| Compound | System | Theory | Remark | E^f (q = 0) [eV] | E^f (q = -2) [eV] |
|---|---|---|---|---|---|
| interstitial O in amorphous In-Zn oxide (In:Zn = 2:1) | at a site where it rests at charge 0 as a peroxide ion, with O bonded to Zn at 2.02 Å, In at 2.31 Å, and O bonded to In at 2.12 Å, Zn at 2.15 Å, Zn at 2.16 Å, Fermi level at the conduction band minimum, against ½O2 | r2SCAN meta-GGA | a learned potential made the glass; not checked against measurements, and a related check on crystals missed; one site in one model | 0.67 | -0.06 |